Task: estimate the r2SCAN+rVV10 result for MgHg2CdS4 in I-42m.
Answer: elongation of the equilibrium crystal habit 1, ECS flatness 1.48, relative area of the most exposed facet family in the Wulff construction 38 %, mean surface energy of the equilibrium morphology 0.47 J m⁻², E_form (5 nm NP) -0.602 eV per atom and sphericity of the Wulff shape 0.88

Task: estimate the r2SCAN meta-GGA result for La2InO2 in I4/mmm, no. 139.
Answer: elongation of the equilibrium crystal habit 1, ECS flatness 1.22, mean surface energy of the equilibrium morphology 0.70 J m⁻² and E_form (5 nm NP) -2.520 eV per atom

Q: What does r2SCAN meta-GGA give for UB6O12 in P-1, no. 2?
A: The elongation of the equilibrium crystal habit is 1.34 and the relative area of the most exposed facet family in the Wulff construction is 82 %.

Q: What does r2SCAN meta-GGA give for TiSnO4 in Cmmm?
A: The elongation of the equilibrium crystal habit is 1.16, the ECS flatness is 1.21, the relative area of the most exposed facet family in the Wulff construction is 37 %, the mean surface energy of the equilibrium morphology is 1.29 J m⁻², the E_form (5 nm NP) is -2.455 eV per atom and the sphericity of the Wulff shape is 0.93.